Compound	Space group	System	Method	Result	experiment
cubic TiSrO₃	#221	at 12 GPa	PBE	lowest ω_opt(Γ) (< 0 if imaginary) 99.74 cm-1; average ε∞ 6.219; zero-frequency electronic refractive index (directional average) 2.494; signed birefringence (nε − nω) 0.000	TiSrO3 (Pm-3m) at ambient pressure: electronic permittivity 6.1 (refractive index squared); TiSrO3 (cubic, Pm-3m) at ambient pressure: refractive index 2.409 (at 589 nm, synthetic); TiSrO3 (phase not stated) at ambient pressure: size of the birefringence 0.001 (single crystal, 99% 18O-substituted, ferroelectric, approximate low-temperature maximum, zero field, rotating analyzer)
CoCuAl2	P3m1	-	MACE-MPA-0 (machine-learned potential)	lowest ω_opt(Γ) (< 0 if imaginary) 32.74 cm-1	-
KTaO3	Amm2	-	PBE	lowest ω_opt(Γ) (< 0 if imaginary) 22.17 cm-1; average ε∞ 5.373; zero-frequency electronic refractive index (directional average) 2.318	KTaO3 (Pm-3m): electronic permittivity 4.592, refractive index 2.216 (single crystal)
ordered InCl₀.₂₅Br₀.₇₅	#65	-	PET-MAD-S 1.6 (machine-learned potential)	lowest ω_opt(Γ) (< 0 if imaginary) -35.58 cm-1	-